First-principles data

MACE-MPA-0 (machine-learned potential) run on Ta2Ti5WMo4 (space group I4/mmm) (remark: doubtful: the cell and its end members may not have kept one structure) finished: formation energy referenced to the P4/mmm phases of TaW3Mo2 and TaTi3Mo2 = 17.54 meV per atom